r2SCAN meta-GGA run on K4MgBi2 in R-3m finished: density = 2.97 g/cm³, energy above competing phases = 77 meV/atom, cohesive energy = 1.87 eV/atom
r2SCANh run on CaBiGaTiO6 in Pc finished: calculated least direct gap = 3.77 eV, calculated band gap with spin-orbit coupling = 3.26 eV, density = 6.79 g/cm³, energy above competing phases = 47 meV/atom